Computed values

Within r2SCAN-D4//ωB97X-D3(BJ), the gas-phase dissociative electron attachment e⁻ + ZnMe(OPh) → ZnMe⁻ + OPh (remark: not checked against measurements) is found to have a thermochemical threshold energy at 0 K of 2.30 eV.